Simulation summary

Experiment gives Fe0.5Ni0.5 (alloy, Fm-3m) an ordered moment of 2.6 μB (for Fe, neutron diffraction and magnetometry). LDA gives NiFe (P4mm) a density of states N(E) averaged over approximately E$_F$ ± 0.2 eV of 0.817 states/eV per atom, a degree of spin polarisation around E$_F$ of -3.18 % and a largest local magnetic moment (spin contribution) of 2.382 Bohr magnetons.

When Be (P63/mmc) is measured, the bulk modulus is 116 GPa. PET-OMAD-S (machine-learned potential) predicts that Be (Im-3m) has a B$_0$ of 116 GPa.